Simulation summary

Q: What does r²SCAN+rVV10 give for the originally bare (10-10) face of wurtzite-type ZnO after uptake of 6.0 HF molecules per square nanometer (1.34 nm² cell) (remark: a rebuilt layer, which a real surface needn't reach; from a provisional projection)?
A: The avg. ICOHP (Zn–O back bonds, intact), before modification, surface Zn binding 1 added F is -2.12 eV and the mean ICOHP of the intact Zn–O back bonds after modification, for surface Zn bonded to 1 added F is -2.07 eV.

Task: estimate the HSE06 result for an iron–vacancy defect pair (Fe_Ga–V_N) in gallium mononitride (charge +1, spin 5/2, about Cs symmetry, nucleus: Ga with 4 N at 1.94 to 1.96 Å, 3.19 Å from the atom with the most spin, mean of 2 alike) (remark: the isotropic part lacks core polarization).
Answer: isotropic hyperfine parameter a(⁶⁹Ga) 7.63 MHz and axial hyperfine coupling constant b of ⁶⁹Ga (with A∥ = a + 2b) 1.22 MHz